formula & space group & functional & result \\
\hline
PrS2Tl (0001) & #166 & the study of adsorption in HSE06 (starting from r2SCAN+rVV10's structures) & adsorption energy of CO by HSE06 -0.07 eV \\
Au8F48Sb6TcW & #2 & r2SCAN+rVV10 & density 6.15 g/cm³; energy above competing phases 91 meV/atom; cohesive energy 3.63 eV/atom \\
BeGdGe & #194 & DFT-r2SCAN & largest atomic moment 7.24 μB; magnetisation 1.61 T; size of the spin polarisation at Fermi level 40 %; lead of parallel spins over the best other order 33 meV per magnetic atom \\
S2Sb2Se & #62 & r2SCAN+rVV10 & volume 28.2 Å³ per atom \\